Within r²SCAN+rVV10, a Si atom (in Cl4HOSi2; bonded to O, Cl and Si, and to O of the surface) of the adsorbed product of the step O-Si(SiCl3)Cl2* + H2O → O-Si(SiCl3)Cl(OH)* + HCl (earlier: Si2Cl6 binds at O-H and loses Cl as HCl; SiCl3 = trichlorosilyl) on a-SiO2 functionalized with OH at 4.1 groups/nm² (areal coverage of 0.69 per square nanometer) (remark: one small patch, and a learned potential made the glass; the surface is metastable, as it has a lower form; the product may have lower forms) is found to have a Si–O bond length of 1.61 angstrom, a Si–Cl bond length of 2.04 angstrom, a length of the Si–Si bond of 2.33 angstrom, a length of the Si-O bond to the substrate of 1.63 angstrom and a height h above the top non-H atom of the adsorbate-free slab of 1.0 angstrom.